Simulation summary

- Ta3W4 (I4/mmm): DFT (PBEsol) lowest optical phonon at the zone centre (negative if imaginary) 71.45 cm⁻¹
- dititanium nitride (P-31m): DFT (PBEsol) lowest optical phonon at the zone centre (negative if imaginary) 174.7 cm⁻¹
- RbBa2TaO5 (Immm): DFT (PBEsol) lowest optical phonon at the zone centre (negative if imaginary) 52.84 cm⁻¹, mean electronic relative permittivity 4.229, long-wavelength refractive index (mean over directions) 2.057
- BaBF5 (Pmn21): PET-MAD-S 1.6 (machine-learned potential) lowest optical phonon at the zone centre (negative if imaginary) 30.60 cm⁻¹